We ran GGA-PBEsol on Zr₆FeIn₂ (P-62m) and found that its volume is 20.8 Å³ per atom.